DFT results

According to optB88-vdW//r2SCAN+rVV10, the reaction C7H5O* + H2 → benzaldehyde + H* at a full inhibitor layer of benzaldehyde (bound by benzaldehyde → C7H5O* + ½ H2; 2.5 per nm²) on Ru (0001), bare (1.57 nm² cell) (remark: r2SCAN+rVV10 missed its lab check on layers' densities and losses; includes a rearrangement of the surface) has an activation barrier (from the adsorbed state) of 0.12 eV.
According to transition-state theory on optB88-vdW//r2SCAN+rVV10, Mo(CO)6 adsorbed on W(110), with half a layer of O in threefold hollows (2×1) (1.13 nm² cell, gas at 10 Pa) (remark: not checked against measurements; a bond of the adsorbed molecule is much longer than in the gas) has a log10 of the equilibrium fractional coverage by the intact molecule, ignoring reactions (250 °C) of -8.0.
At the optB88-vdW//r2SCAN+rVV10 level, MoO2Cl2 adsorbed on a full inhibitor layer of bis(dimethylamino)dimethylsilane (bound by SiMe2(NMe2)2 → SiC4H12N* + C2H6N*; 1.3 per nm²), less one molecule per cell, on bare TaN(100) (cubic, distorted) (1.54 nm² cell) (remark: not checked against measurements; its electronic state is in doubt; the ideal slab's distortion is peculiar to this cell) shows a molecular adsorption energy (negative if bound) of -6.18 eV.
At the HSE06-D3(BJ)//r2SCAN+rVV10 level, the reaction [C2H2N3]* + HfCp(NMe2)3 → NMe2* + [C2H2N3]Hf(C5H5)(NMe2)2* (HfCp(NMe2)3 = (cyclopentadienyl)tris(dimethylamido)hafnium) at a full inhibitor layer of 1,2,4-triazole (bound by triazole + OH* → C2H2N3* + H2O; 4.2 per nm²), less one molecule per cell, on a-HfO2 with an OH site density of 6.7 sites/nm² (1.19 nm² cell) (remark: not checked against measurements; one patch of a glass that a learned potential made) shows a reaction energy (from the separated reactants to the adsorbed products) of -0.82 eV.
At the optB88-vdW//r2SCAN+rVV10 level, (cyclopentadienyl)tris(dimethylamido)hafnium adsorbed on a full inhibitor layer of (dimethylamino)dimethyl(octyl)silane (bound by SiMe2(nOct)(NMe2) → SiC12H28N* + ½ H2; 1.3 per nm²), less one molecule per cell, on Cu (111), bare (1.48 nm² cell) (remark: not checked against measurements) shows a molecular adsorption energy (negative if bound) of -1.60 eV.
According to transition-state theory on rev-vdW-DF2//r2SCAN+rVV10, the reaction RuO4 → RuO3* + O* at a full inhibitor layer of 1,2,4-triazole (bound by triazole → C2H2N3* + ½ H2; 5.6 per nm²) on pristine TiN(100) (1.78 nm² cell, gas at 10 Pa) (remark: not checked against measurements; from a constrained structure, not a true saddle; the top may be a constrained point on the way into the layer; with estimated vibrations) has a log10 of the net rate per site in s⁻¹, ignoring competing reactions (250 °C) of -13.0 and a log10 of the net rate per site in s⁻¹, ignoring competing reactions (350 °C) of -11.0.
According to HSE06-D3(BJ)//r2SCAN+rVV10, the reaction Mo(PhEt)2 → Mo(PhEt)* + PhEt (with further changes of bonds; Mo(PhEt)2 = bis(ethylbenzene)molybdenum) on dried a-SiO2 with strained, exposed Si sites and 1.4 free OH/nm² (1.45 nm² cell) (remark: r2SCAN+rVV10 missed its lab check on barriers; a lower path may exist; a spin crossing wasn't calculated; one patch of a glass that a learned potential made; other bonds change too; the path was followed in a higher electronic state; the saddle may be that of another motion; the slab has a lower form) has an activation barrier (from the adsorbed state) of 1.31 eV and a transition-state energy (relative to the separated reactants) of 0.18 eV.
According to HSE06-D3(BJ)//r2SCAN+rVV10, the reaction Ru(cymene)(chd) → Ru(cymene)* + chd (Ru(cymene)(chd) = (1,3-cyclohexadiene)(p-cymene)ruthenium) on native cobalt oxide, modelled as wurtzite CoO(0001) with 5.7 bridging OH/nm² (1.40 nm² cell) (remark: not checked against measurements) has a reaction energy (from the separated reactants to the adsorbed products) of 0.13 eV, a reaction energy (from the separated reactants to the separated products) of 0.87 eV and a desorption energy of the gaseous product of 0.74 eV.